DFT results

compound	symmetry	functional	result
La5RuGa2	#55	DFT-r2SCAN	unscreened plasma energy of free electrons 2.12 eV; least unscreened plasma energy over polarisations 2.06 eV; lowest plasmon 11.76 eV; plasmonic quality −ε1/ε2 at 633 nm 0.06; sunlight absorbed by an opaque piece 42 %; daylight through a 10 nm film 22 %
Sc4Ag3Au	#123	DFT-r2SCAN	mean Bader basin volume (Sc) 11.8 Å³; mean Bader basin volume (Ag) 27.4 Å³; mean Bader basin volume (Au) 28.7 Å³
C20H14F2N2	#14	r²SCAN+rVV10	theoretical least direct gap 1.90 eV
K2In3GaBr6	C2/m	r²SCAN+rVV10	electron mass (along b) 0.32 m_e; electron mass (along c) 0.34 m_e; electron mass (normal to the bc plane) 1.4 m_e
Sr2AlSbS5	Cmc21	DFT-HSE06	theoretical band gap 2.35 eV
Pt2Te2Se	#166	r²SCAN+rVV10	nearest neighbours (Pt–Te) 2.59 Å; nearest neighbours (Pt–Se) 2.60 Å
CaPbTi2O6	#38	DFT-r2SCAN	mean Bader charge (Ca) 1.63 e; mean Bader charge (Pb) 1.40 e; mean Bader charge (Ti) 2.28 e; mean Bader charge (O) -1.27 e
Y3ZnN	Pm-3m	DFT-r2SCAN	interband ε2 (0.5 eV) 29; interband ε2 (0.75 eV) 18; interband ε2 (1 eV) 14; interband ε2 (1.25 eV) 13; interband ε2 (1.5 eV) 11; interband ε2 (2 eV) 17
Zr5Sn2C3	#166	DFT-r2SCAN	absorption of a small sphere in water (400 to 700 nm) 14 μm²/μm³; absorption of a small sphere in water (700 to 1350 nm) 6.3 μm²/μm³
PmTbIn2Te4	P2/m	r²SCAN+rVV10	permittivity at 633 nm (ε1) 16; permittivity at 633 nm (ε2) 2.9
TlLu2F7	#65	DFT-HSE06	theoretical band gap 6.52 eV
cubic pyrochlore Cd2Nb2O7	-	DFT-r2SCAN	field gradient Vzz (Cd) -16.5 ×10²¹ V/m²; field gradient's asymmetry (Cd) 0.00; field gradient Vzz (Nb) 3.42 ×10²¹ V/m²; field gradient's asymmetry (Nb) 0.00; quadrupole coupling size (Nb) 26.5 MHz; highest NQR line (Nb) 4.41 MHz
NaPb2InCl8	P2/m	DFT-HSE06	theoretical least direct gap 3.72 eV; theoretical band gap with spin-orbit coupling 3.46 eV; theoretical least direct gap with spin-orbit coupling 3.48 eV
Sc	#166	DFT-r2SCAN	electrons per atom (filled shells, Sc 3d) 1.9; band centre from the Fermi level (filled shells, Sc 3d) -0.91 eV
ScPTe	Pnma	DFT-r2SCAN	nearest neighbours (P–P) 2.39 Å; nearest neighbours (Sc–P) 2.72 Å; nearest neighbours (Sc–Te) 2.93 Å
P2NHF4	#14	r²SCAN+SOC	r2SCAN gap with the coupling 5.07 eV